We ran DFT-PBE on Bi5Br9F6 (P31m) and found that its density is 5.37 g/cm³, its energy above competing phases is 45 meV/atom and its cohesive energy is 2.99 eV/atom.

We ran DFT-PBE on PbHfO3 (lead hafnate) (R3c) and found that its net moment is 0.0 μB/atom.

When lanthanum copper ruthenium oxide (LaCu2RuO6) (C2/m) is calculated with the learned potential PET-MAD, at its own relaxed structure and not DFT's, the volume in a learned potential, at its own relaxed structure is 12.73 Å³ per atom, the formation energy in a learned potential, at its own relaxed structures is -1.461 eV per atom and the energy above rivals in a learned potential, at its own relaxed structures is 182 meV per atom.

When intermetallic Sc2Fe17 (R-3m) is calculated with DFT-r2SCAN, the density is 6.87 g/cm³, the energy above competing phases is 58 meV/atom, the cohesive energy is 4.59 eV/atom and the states at Fermi level is 0.46 per eV per atom.

When aluminum ruthenium chloride (AlRuCl7) (P-1) is calculated with r2SCAN+rVV10, the volume is 24 Å³/atom.

We ran DFT-r2SCAN on SrHgSiS4 (I-4) and found that its density is 4.38 g/cm³ and its energy above competing phases is 23 meV/atom.

We ran DFT-HSE06 on cesium silver indium chloride double perovskite (Fm-3m) and found that its computed band gap is 2.4 eV.

When RbIO3 (rubidium iodate) (R3m) is calculated with DFT-r2SCAN, the shear modulus is 17 GPa and the Young's modulus is 41 GPa.

We ran DFT-PBE on erbium rhodium silicide (ErRh2Si2) (I4/mmm) and found that its density is 8.76 g/cm³, its energy above competing phases is -90 meV/atom and its states at Fermi level is 0.47 per eV per atom.

We ran an optimally tuned hybrid (PBE-based, with a spin-orbit correction) on lithium silver iodide (Li4AgI5) (I-4) and found that its computed excess of the least direct gap over the band gap, by the optimally tuned hybrid is 0.00 eV.

We ran r2SCAN+rVV10 on YGeSi (Cmcm) and found that its energy of formation is -0.6 eV/atom.

We ran r2SCAN+rVV10 on Pd3Cl8 (C2/m) and found that its computed least direct gap is 0.57 eV.

We ran DFT-r2SCAN on manganese chromium sulfide (Mn3Cr2S8) (Imm2) and found that its net moment is 0.5 μB/atom.

When barium magnesium sulfide (BaMgS2) (Cmcm) is calculated with r2SCAN+rVV10, the net moment is 0.0 μB/atom.

We ran DFT-r2SCAN on lithium rhodium cadmium germanide (Li7Rh2Cd4Ge3) (P-4m2) and found that its density is 6.13 g/cm³, its cohesive energy is 2.73 eV/atom and its states at Fermi level is 0.36 per eV per atom.

When potassium yttrium copper sulfide (KY2CuS4) (Cmcm) is calculated with DFT-HSE06, the net moment is 0.0 μB/atom.

When CaO4H4(O2) (P-1) (no spin) is calculated with DFT-r2SCAN, the energy of formation is -0.9 eV/atom.

We ran DFT-r2SCAN on ZrIn3 (I4/mmm) and found that its density is 8.08 g/cm³, its energy above competing phases is -15 meV/atom, its cohesive energy is 3.56 eV/atom and its states at Fermi level is 0.32 per eV per atom.

We ran DFT-PBE on RaTe (radium telluride) (Fm-3m) and found that its net moment is 0.0 μB/atom.

We ran DD-r2SCANH with spin-orbit coupling on trigonal lithium hexafluorozirconate and found that its computed band gap is 12.7 eV.

We ran DFT-r2SCAN on BaLaCu4O8 (I-4) and found that its net moment is 0.1 μB/atom.

When BaSrNiMoO6 (F-43m) is calculated with DFT-r2SCAN, the volume is 13 Å³/atom.

When Mg3Br4Cl2 (Imma) is calculated with DFT-HSE06, the computed least direct gap is 5.82 eV.

When C5H10N2Cl2 (Pbcn) is calculated with r2SCAN+D4, the density is 1.37 g/cm³ and the energy above competing phases is 278 meV/atom.